{"formula": "ordered Ga₀.₂₅Al₀.₇₅P₀.₂₅Sb₀.₇₅(112̄0)", "sg": "R3m, No. 160", "case": "film thickness 4.2 Å", "xc": "DFT-r2SCAN", "EA [eV]": 3.67}
{"formula": "AuRhGeSeS3", "sg": "C2/m", "xc": "DFT-PBEsol", "remark": "doubtful: the gap is so narrow that the bands may be crossed or inverted", "calculated VBM–CBM gap [eV]": 0.14}
{"formula": "Bi1 O2 Pr2", "sg": "I4/mmm, No. 139", "xc": "BEEF-vdW", "N(E) within ~0.2 eV of E_F [states/eV per atom]": 1.984, "spin polarisation in the vicinity of the Fermi level [%]": 91.65, "maximum atom-resolved spin moment [μ_B]": 1.911}
{"formula": "C5 Zr6(110)", "sg": "C2/m, No. 12", "case": "film thickness 14.2 Å", "xc": "DFT-HSE06", "remark": "doubtful: it includes the strain energy of another functional's geometry", "γ_surf [J/m^2]": 2.59}
{"formula": "Mo1 Ru2", "case": "(0001) slab, approximately 13 Å thick, with Co on the outermost Ru sites", "xc": "HSE12s", "calculated VBM–CBM gap [eV]": 0.00}
{"formula": "Mg1 S4 Sc1 Ti1", "sg": "Imma, No. 74", "case": "titanium-site hafnium, substitution level 1/4", "xc": "DFT-r2SCAN", "N(E) within ~0.4 eV of E_F [states/eV per atom]": 0.244, "spin polarisation in the vicinity of the Fermi level [%]": 68.44, "net magnetic moment of the simulation cell (spin only) [μ_B]": 3.96, "maximum atom-resolved spin moment [μ_B]": 1.026}
{"formula": "Ag2TeS", "sg": "Cmc21", "case": "(100) surface, 4.4 Å film", "xc": "HSE12s", "calculated direct band gap [eV]": 2.167}
{"formula": "ordered LiNbSe₁.₅S₀.₅", "sg": "P3m1, No. 156", "case": "niobium-site titanium (next to 3 S and 3 Se), substitution level 1/8", "xc": "rev-vdW-DF2", "calculated widest gap in the density of states around E_F [eV]": 0.522, "calculated energy separation between the highest filled and lowest empty states [eV]": 0.000}